compound, symmetry, system, functional, surface energy σ [J/m2]
Y2PtTe (11-20), "R3m, #160", 10.3 Å slab, r2SCAN, 1.06